{"compound": "MgMoN2", "space_group": "P63/mmc", "system": "Se substituting for N, 1 in 16", "method": "r²SCAN+SOC", "computed ε(lowest unoccupied) − ε(highest occupied) [eV]": 0.000}
{"compound": "K3LaF6", "space_group": "C2/m", "system": "(010) surface, 13.3 Å film", "method": "r²SCAN+SOC", "remark": "doubtful: it includes the strain energy of another functional's geometry", "surface energy [J m⁻²]": 0.25}
{"compound": "Rh2Ag3AuZn6", "space_group": "I4mm", "method": "r²SCAN+SOC", "formation energy [eV/atom]": -0.24}
{"compound": "monoclinic Na₂ScSbSeS₃", "space_group": "Pm", "method": "DFT-HSE06", "computed bandgap energy [eV]": 2.02}
{"compound": "lanthanum cobalt oxyphosphide (LaCoPO)", "system": "(100) thin film, around 10 angstroms thick, outermost lanthanum swapped out for yttrium", "method": "DFT-PBEsol", "average nearest-neighbour interatomic distance [Å]": 2.171, "out-of-plane distance between the outermost atoms [Å]": 8.045, "substituent–host nearest-neighbor distance in the film [Å]": 2.164}
{"compound": "rhombohedral PtNi₂Sn₄", "space_group": "R3̄m", "system": "neutral platinum antisite on the tin site (Pt_Sn) (10-fold site), supercell of 28 atoms", "method": "DFT-r2SCAN", "average outward displacement of the defect's nearest neighbors [Å]": -0.062, "max. displacement of host atoms [Å]": 0.179}
{"compound": "triclinic Mg₂Cd₄SSe₅", "space_group": "P1", "method": "DFT-r2SCAN", "directionally averaged hole effective mass (harmonic mean) [m_e]": 0.423, "Hill shear modulus [GPa]": 16.04, "aggregate Young's modulus Y (VRH) [GPa]": 43.69, "mixing enthalpy with respect to P31m Cd₆SSe₅ and P31m Mg₆SSe₅ [meV/atom]": 2.716, "Poisson's ratio νH in the Hill approximation": 0.362, "polycrystalline P-wave velocity [km/s]": 3.981}
{"compound": "tetragonal Ba₂CaTcO₆", "space_group": "I4/m", "method": "DFT-r2SCAN", "volume [Å³ per atom]": 14.6}
{"compound": "monoclinic Pb₇SSe₅Te", "space_group": "Cm", "system": "neutral selenium-site vacancy (V_Se) (site 1 of 5), supercell of 42 atoms", "method": "DFT-r2SCAN", "average outward displacement of the defect's nearest neighbors [Å]": -0.114, "max. displacement of host atoms [Å]": 0.268}
{"compound": "CaCO3-IIIb", "space_group": "P-1", "system": "(010) surface, 12.1 Å film", "method": "MACE-MPA-0 (machine-learned potential)", "surface energy [J m⁻²]": 0.51, "experiment": "CaCO3 (R-3c): surface energy 0.23 J/m² (single crystal, solid-vapour)"}
{"compound": "orthorhombic BaCaMg₂Bi₄", "space_group": "Imma", "method": "DFT-r2SCAN", "volume [Å³ per atom]": 32.5}
{"compound": "tetragonal YVSe₄", "space_group": "I4₁/a", "method": "DFT-PBEsol", "formation energy [eV/atom]": -0.91}
{"compound": "tetragonal HfWO₄", "space_group": "P4/nmm", "system": "(100) facet, d_slab = 3.5 Å", "method": "DFT-r2SCAN", "remark": "doubtful: the cells may differ in a second way, such as a distortion that only some of them made, so their differences needn't come from the stated change", "CBM depth below vacuum [eV]": 3.60}
{"compound": "monoclinic VTaO₄", "space_group": "P2₁/c", "system": "(001) facet, d_slab = 10.0 Å", "method": "DFT-PBEsol", "workfunction [eV]": 4.34}
{"compound": "trigonal titanium disilicide (TiSi₂)", "space_group": "P3₂12", "system": "substitutional tin on the silicon site (Sn_Si), 1 out of 18", "method": "DFT (LDA)", "density of states N(E) averaged over approximately EF ± 0.4 eV [states/eV per atom]": 0.431}
{"compound": "monoclinic Cu₄ZnAl", "space_group": "C2/m", "system": "substitutional gallium on the zinc site (Ga_Zn), 1 out of 6", "method": "DFT-HSE06", "ΔE_sub [eV]": -0.14}